Crystal, Space group, System, Functional, Result
hexagonal YZrNi4Ga2, No. 187, -, r2SCAN+rVV10, enthalpy of formation -0.58 eV per atom
orthorhombic Ba4SeTe3, No. 65, "under biaxial strain of +1.6% in the (001) plane, other dimensions fixed", N12, "⟨ε∞⟩ 5.668; n_avg (long-wavelength limit, mean over directions) 2.381"